Simulation summary

LAK on r²SCAN geometries run on amorphous In-Ga-Zn oxide (In:Ga:Zn = 10:1:1), O atom (bonded to 2 In and 1 Ga at 1.84 to 2.08 Å), defect-free, quenched sample 4 (remark: such values missed their lab check; a learned potential made the glass) finished: ¹⁷O C_Q = 5.40 MHz
ωB97X-D3(BJ) run on pre-reactive complex of the abstraction RhCl3 + SiH3 → RhCl2 + SiH3Cl in the gas phase, doublet finished: scissile Rh–Cl bond distance = 2.16 Å, Mayer bond order of the Rh–Cl bond broken in the reaction = 1.09, distance between the Si and Cl atoms that become bonded in the reaction = 2.99 Å, Mayer bond order of the Si–Cl bond formed in the reaction = 0.07
harmonic transition-state theory on r²SCAN+rVV10//rev-vdW-DF2 run on CH3C(CH3)NC(CH3)(O)O(a) → CH3C(CH3)N(a) + CH3C(O)O(a) on the copper (111) surface (remark: the same calculation in rev-vdW-DF2 missed its lab check on barriers) finished: 200 °C forward rate constant, log10(k/s⁻¹) = 10.1, 300 °C forward rate constant, log10(k/s⁻¹) = 10.6, 400 °C forward rate constant, log10(k/s⁻¹) = 10.9, log10 of the backward rate constant in site⁻¹ s⁻¹ at 300 °C and unit coverages = -3.8
r2SCAN meta-GGA run on zincblende gallium arsenide (F-43m), point defect C_Ga finished: QTAIM charge of the C atom with the defect in the +1 charge state = -0.79 e, QTAIM charge of the C atom with the defect in the 0 charge state = -0.73 e, QTAIM charge of the C atom with the defect in the -1 charge state = -0.68 e
rev-vdW-DF2 run on Al_Ni in NiSi(010) (Ni/Si-terminated, site depth 1.6 Å), axes b < a < c (remark: metastable, as a structure with a displaced host atom lies lower) finished: Al height above the topmost atoms of the clean surface = -1.38 Å, shift of Al from its lattice site = 0.32 Å, shortest Al–Ni distance = 2.44 Å, shortest Al–Si distance = 2.47 Å, atoms-in-molecules (AIM) charge of aluminum = 1.81 e, largest atomic displacement in the host lattice = 0.50 Å
ωB97M-V//ωB97X-D3(BJ) run on the gas-phase reaction HCl + SiH3OSiOSiH3 → SiHCl(OSiH3)2, second reactant: a molecular model of a twofold Si, which is a silylene; surface modeled: silica (remark: not checked against measurements) finished: ΔH_rxn at 298 K = -239.3 kJ mol⁻¹, reaction Gibbs free energy (T = 100 °C, p = 1 bar) = -185.7 kJ mol⁻¹, reaction Gibbs free energy (T = 200 °C, p = 1 bar) = -170.4 kJ mol⁻¹, reaction Gibbs free energy (T = 300 °C, p = 1 bar) = -155.0 kJ mol⁻¹, reaction Gibbs free energy (T = 400 °C, p = 1 bar) = -139.5 kJ mol⁻¹
r2SCAN meta-GGA run on titanium disilicide (TiSi2) (Fddd), point defect B_i, under 1 bar each of B2H6 and H2, if no compound forms (remark: not checked against measurements) finished: log₁₀ ceq (dissolved B atoms per host atom, T = 100 °C) = -2.4
HSE06 hybrid DFT run on wurtzite GaN (P63mc), B on Ga's site next to a vacancy of Ga, charge 0, spin 3/2, about C1 symmetry, nucleus: N with 3 Ga at 1.92 to 1.94 Å, 3.91 Å from the atom with the most spin finished: ¹⁴N HFC principal value Aii (lowest in magnitude) = -0.31 MHz, principal component of A(¹⁴N) with the second-largest magnitude = -0.36 MHz, largest-magnitude principal value of the ¹⁴N hyperfine tensor = 36.6 MHz, core spin-polarisation contribution to the ¹⁴N Fermi contact term = -12.6 MHz